- Ca$_4$Nb$_2$S$_9$ (space group P6$_3$/m): r²SCAN calculated bandgap 1.9 eV
- Zn$_5$S$_4$Te (space group P3m1): MACE-MPA-0 (machine-learned potential) bulk modulus B$_0$ 60 GPa